LDA run on CsRbScInF6 in F-43m (remark: doubtful: it includes the strain energy of another functional's geometry) finished: Cs₂ScInF₆–Rb₂ScInF₆ mixing energy (Fm-3m endmembers as reference) = 0.976 meV atom⁻¹